Calculated properties

According to ωB97M-V//ωB97X-D3(BJ), the gas-phase reaction MoH2Cp2 + Si(NH2)4 → MoH2(NHSi(NH2)3)Cp + CpH (second reactant: a molecular model of an amino group; surface modeled: silicon nitride) (remark: another of the model's groups binds in the highest saddle, which may lie too low) has a κ_Eck at 100 °C for the highest-lying TS of 2.6, a κ_Eck at 200 °C for the highest-lying TS of 1.8, a κ_Eck at 300 °C for the highest-lying TS of 1.5 and a κ_Eck at 400 °C for the highest-lying TS of 1.3. At the ωB97M-V//ωB97X-D3(BJ) level, the gas-phase reaction CoCp(CO) + Si(NH2)(OSiH3)3 → CoH(NHSi(OSiH3)3)Cp(CO) (second reactant: a molecular model of an amino group on oxide; surface modeled: silicon oxynitride) shows a κ_Eck at 100 °C for the highest TS along the path on the singlet PES of 2.2, a κ_Eck at 200 °C for the highest TS along the path on the singlet PES of 1.6, a κ_Eck at 300 °C for the highest TS along the path on the singlet PES of 1.4 and a κ_Eck at 400 °C for the highest TS along the path on the singlet PES of 1.3. At the ωB97M-V//ωB97X-D3(BJ) level, the gas-phase ligand exchange ReF6 + Al(CH3)3 → Re(CH3)F5 + Al(CH3)2F shows a κ_Eck at 100 °C for the highest-lying TS of 1, a κ_Eck at 200 °C for the highest-lying TS of 1, a κ_Eck at 300 °C for the highest-lying TS of 1 and a κ_Eck at 400 °C for the highest-lying TS of 1. According to ωB97M-V//ωB97X-D3(BJ), the gas-phase oxygen transfer Ir(acac)(CO) + N2O → IrO(acac)(CO) + N2 (acac: acetylacetonate) has a κ_Eck at 100 °C for the highest TS along the path on the singlet PES of 1.1, a κ_Eck at 200 °C for the highest TS along the path on the singlet PES of 1.1, a κ_Eck at 300 °C for the highest TS along the path on the singlet PES of 1 and a κ_Eck at 400 °C for the highest TS along the path on the singlet PES of 1. At the ωB97M-V//ωB97X-D3(BJ) level, the gas-phase reaction Hf(CH3)2Cp2 + cyclo[OSiH2OSiH2] → Hf(OSiH2OSiH2CH3)(CH3)Cp2 (second reactant: a molecular model of a siloxane ring of two Si; surface modeled: silica) shows a κ_Eck at 100 °C for the highest-lying TS of 1, a κ_Eck at 200 °C for the highest-lying TS of 1, a κ_Eck at 300 °C for the highest-lying TS of 1 and a κ_Eck at 400 °C for the highest-lying TS of 1. At the ωB97M-V//ωB97X-D3(BJ) level, the gas-phase protolysis Pt(MeCp)(CH3)3 + N2H4 → Pt(NH2NH)(CH3)3 + MeCpH (MeCpH: 1-methylcyclopentadiene) shows a κ_Eck at 100 °C for the highest-lying TS of 1, a κ_Eck at 200 °C for the highest-lying TS of 1, a κ_Eck at 300 °C for the highest-lying TS of 1 and a κ_Eck at 400 °C for the highest-lying TS of 1. According to ωB97M-V//ωB97X-D3(BJ), the gas-phase addition RuOF4 + H2 → RuH(OH)F4 (remark: spin-contaminated) has a κ_Eck at 100 °C for the highest TS along the path on the singlet PES of 17, a κ_Eck at 200 °C for the highest TS along the path on the singlet PES of 4, a κ_Eck at 300 °C for the highest TS along the path on the singlet PES of 2.4 and a κ_Eck at 400 °C for the highest TS along the path on the singlet PES of 1.8. According to ωB97M-V//ωB97X-D3(BJ), the gas-phase abstraction Ir(EtCp)(chd) + H → Ir(cyclo[C(CH2CH2)CHCHCHCH])(chd) + H2 (chd: 1,3-cyclohexadiene) has a κ_Eck at 100 °C for the highest-lying TS of 3.6, a κ_Eck at 200 °C for the highest-lying TS of 2.2, a κ_Eck at 300 °C for the highest-lying TS of 1.7 and a κ_Eck at 400 °C for the highest-lying TS of 1.5.